{"compound": "Pb2MnNpO6", "space_group": "P21/c", "method": "r2SCAN+U", "ΔE_f [eV atom⁻¹]": -2.1}
{"compound": "BaIrIn4", "space_group": "Pmma, #51", "method": "r2SCAN", "ΔE_f [eV atom⁻¹]": -0.5}
{"compound": "CoZn2Ga", "space_group": "Pmmn, #59", "method": "r2SCAN", "ΔE_f [eV atom⁻¹]": 0.0}
{"compound": "V2WIr3", "space_group": "P4/mmm, #123", "method": "r2SCAN", "ΔE_f [eV atom⁻¹]": -0.5}